Calculated properties

Cu3Au(100) (Pm-3m)/Cu(100) (Fm-3m), lattice match 3 by r2SCAN+rVV10 => work of interfacial separation 4.22 J/m^2, shortest film–substrate distance 2.50 Å, work function of the film minus that of the substrate 0.0315 eV